Simulation summary

Al5W2 (P4/mbm)
functional: r2SCAN
ħω_p: 2.97 eV
root-mean-square Fermi velocity: 3.67 ×10⁵ m/s
figure of merit ρ0λ: 22.2 ×10⁻¹⁶ Ω m²
ħω_p,min: 2.90 eV
ħω_p (max): 3.11 eV
resistivity–mean free path product along the best axis: 21.2 ×10⁻¹⁶ Ω m²

HgTl2SiTe4 (I-42m)
functional: r²SCAN+rVV10
minimum silicon–tellurium bond distance d_min: 2.55 angstrom
minimum mercury–tellurium bond distance d_min: 2.86 angstrom
minimum thallium–tellurium bond distance d_min: 3.48 angstrom

BaPtCuGa5 (Imm2)
functional: r2SCAN
elastic stiffness C44: 37.0 GPa
elastic stiffness C55: 33.5 GPa
elastic stiffness C66: 53.7 GPa

La10Si8N3 (P-62m)
functional: r2SCAN
interband ε2 at 3 eV: 14
interband ε2 at 5 eV: 9.1

SnCu3 (Pm-3m)
functional: r2SCAN
CIELAB lightness L*: 90
color coordinate a*: -2
color parameter b*: 18
CIELAB chroma: 18

CeLa2Li3S6 (C2/m)
functional: r2SCAN
E_f: -2.07 eV atom⁻¹

PdCoCa2O5 (Cmc21)
functional: r²SCAN+U
net spin moment: 0.00 Bohr magnetons per atom

Hg2CdF6 (P42/mnm)
functional: r2SCAN
calculated smallest direct gap including spin–orbit coupling (SOC): 1.40 eV

GaRu2ScC (Cmcm)
functional: r2SCAN
average net Bader charge per Sc atom: 1.72 e
average net Bader charge per Ru atom: -0.33 e
average net Bader charge per Ga atom: 0.11 e
average net Bader charge per C atom: -1.16 e

PdK2F5 (P4/mmm)
functional: r2SCAN
number of 3p electrons per potassium atom in filled states: 6.0
barycentre of the filled part of the K 3p band referenced to the valence band edge Ev: -12.66 eV
number of 4d electrons per palladium atom in filled states: 7.9
barycentre of the filled part of the Pd 4d band referenced to the valence band edge Ev: -3.44 eV
number of 2p electrons per fluorine atom in filled states: 5.6
barycentre of the filled part of the F 2p band referenced to the valence band edge Ev: -4.28 eV

Al2Pt2MgSc (P-3m1)
functional: r2SCAN
interband ε2 at 0.5 eV: 66
interband ε2 at 0.75 eV: 44
interband ε2 at 1 eV: 27
interband ε2 at 1.25 eV: 15
interband ε2 at 1.5 eV: 12
interband ε2 at 2 eV: 13

Cs2PaOI5 (I4mm)
functional: r²SCAN shifted to the HSE06 gap with spin–orbit coupling
long-wavelength refractive index: 1.90
electronic dielectric constant: 3.61
refractive index at 589 nm: 1.97
birefringence Δn at long wavelengths: 0.016
refractive-index anisotropy at 589 nm: 0.021
Abbe number: 16